Calculated properties

Calculations on brookite TiO2:Ce (1 Ce_Ti in 8 f.u.) (fully relaxed, space group P1) with r2SCAN+rVV10 (remark: not checked against measurements; the brookite cell's phonons weren't tested) yield an average Ti bond length of 1.942 Å, a Ti effective coordination number of 5.6, an average Ce bond length of 2.210 Å and a Ce effective coordination number of 5.9.

Calculations on Bi-doped, O-deficient anatase TiO2 (2 Bi_Ti + 1 V_O in 16 f.u.) (space group P-1, lowest-energy configuration sampled, fully relaxed at zero pressure) with r2SCAN+rVV10 (remark: not checked against measurements; the anatase cell is partly reconstructed) yield an average Ti bond length of 1.937 Å, a shortest nearest-neighbour bond length at Ti sites of 1.794 Å, a Ti effective coordination number of 5.6, a Δr_max(Ti) from the ideal site of 0.36 Å, an average Bi bond length of 2.226 Å and a shortest nearest-neighbour bond length at Bi sites of 2.168 Å.

Calculations on a rutile TiO2 supercell (8 formula units) containing 2 oxygen vacancies and 4 Ga substituting for Ti (most stable configuration found, fully relaxed cell, P1 symmetry) with r2SCAN+rVV10 (remark: not checked against measurements; the rutile cell is probably only metastable) yield an average Ti bond length of 1.930 Å, a shortest nearest-neighbour bond length at Ti sites of 1.752 Å, a Ti effective coordination number of 5.4, a Δr_max(Ti) from the ideal site of 0.30 Å, an average Ga bond length of 1.908 Å and a shortest nearest-neighbour bond length at Ga sites of 1.833 Å.

Calculations on anatase (TiO2)_8 containing 1 substitutional Ge at Ti positions (P-42m, stress-free) with r2SCAN+rVV10 (remark: not checked against measurements) yield an average Ti bond length of 1.944 Å, a Ti effective coordination number of 6, an average Ge bond length of 1.894 Å and a Ge effective coordination number of 6.

Calculations on rutile TiO2 with 2 Ti replaced by Y and 1 oxygen vacancy in a supercell of 8 formula units (most stable candidate in the search, -2% biaxially strained (110) layer with P1 symmetry) with r2SCAN+rVV10 (remark: not checked against measurements; for one orientation of the dopants) yield an average Ti bond length of 1.887 Å, a shortest nearest-neighbour bond length at Ti sites of 1.758 Å, a Ti effective coordination number of 4.9, a Δr_max(Ti) from the ideal site of 0.52 Å, an average Y bond length of 2.219 Å and a shortest nearest-neighbour bond length at Y sites of 2.148 Å.

Calculations on the anatase polymorph of TiO2 doped substitutionally with 1 Al (for Ti) and interstitially with 1 H per 16 formula units (most stable configuration found, fully relaxed cell, P1 symmetry) with r2SCAN+rVV10 (remark: not checked against measurements) yield an average Ti bond length of 1.943 Å, a Ti effective coordination number of 5.9, an average Al bond length of 1.899 Å, an Al effective coordination number of 6, an average H bond length of 0.976 Å and a H effective coordination number of 1.

Calculations on brookite TiO2:Si (1 Si_Ti in 16 f.u.) (fully relaxed, space group P1) with r2SCAN+rVV10 (remark: not checked against measurements; the brookite cell's phonons weren't tested) yield an average Ti bond length of 1.941 Å, a Ti effective coordination number of 5.8, an average Si bond length of 1.803 Å and a Si effective coordination number of 6.

Calculations on antimony- and nitrogen-doped TiO2 anatase (1 Sb in place of titanium and 1 N in place of oxygen in 8 formula units) (lowest-energy configuration found, relaxed to zero stress, space group Cm) with r2SCAN+rVV10 (remark: not checked against measurements) yield an average Ti bond length of 1.952 Å, a shortest nearest-neighbour bond length at Ti sites of 1.863 Å, a Ti effective coordination number of 5.9, a Δr_max(Ti) from the ideal site of 0.10 Å, an average Sb bond length of 1.987 Å and a shortest nearest-neighbour bond length at Sb sites of 1.952 Å.